Computed values

Compound, Space group, Functional, Electrical resistivity at 300 K [micro-ohm cm]
tetragonal In2AsS, "P4/mmm, no. 123", PBEsol, 14.6
hexagonal InPt2Y, "P63/mmc, no. 194", r2SCAN, 22.7
tetragonal ZnCa3O, "I4/mcm, no. 140", PBEsol, 47.5
MgZr4N5, I4/m, PBEsol, 15.6
orthorhombic Ga3Rh4La2, "Cmce, no. 64", r2SCAN, 66.8
hexagonal AlTi4BN2, "P63/mmc, no. 194", r2SCAN, 33.9
orthorhombic SnNbTi2N, "Cmcm, no. 63", r2SCAN, 50.5
Cu3SiSe4, I-42m, r2SCAN, 44.4
Tm2Zn17, R-3m, r2SCAN, 17.2
rhombohedral Ga2Zn3Cu4, "R-3m, no. 166", r2SCAN, 7.0
monoclinic ZrHf3N, "Cm, no. 8", PBEsol, 104.4
CsCl-type AgLi, "Pm-3m, no. 221", r2SCAN, 7.6
MgTi4N5, C2/m, r2SCAN, 38.5
orthorhombic Cu4Te5S, "Pmmn, no. 59", r2SCAN, 102.6
hexagonal PdSm2P2, "P63/mmc, no. 194", r2SCAN, 58.6
orthorhombic Pd5Hf, "Cmmm, no. 65", PBEsol, 7.0